Computed values

gas-phase reaction MoCl3(NMe2)2 → MoCl2(NMe2)2 + Cl
functional: PBE0-D3(BJ)
length of the Mo-Cl bond to the dissociating ligand before dissociation: 2.357 Å
total Mayer-Wiberg bond order to the leaving ligand: 0.69
relaxed force constant of the bond that breaks: 160 N/m
Q_Bader(L), L = leaving ligand, reactant geometry: -0.59 e
vertical electronic dissociation energy (unrelaxed fragments): 385 kJ mol⁻¹

gas-phase reaction MoF5Cl → MoF5 + Cl
functional: PBE0-D3(BJ)
length of the Mo-Cl bond to the dissociating ligand before dissociation: 2.246 Å
total Mayer-Wiberg bond order to the leaving ligand: 1.03
relaxed force constant of the bond that breaks: 272 N/m
Q_Bader(L), L = leaving ligand, reactant geometry: -0.38 e
vertical electronic dissociation energy (unrelaxed fragments): 312 kJ mol⁻¹